RbRa2Ni2F9 [R3m] / HSE06 / computed bandgap 6.37 eV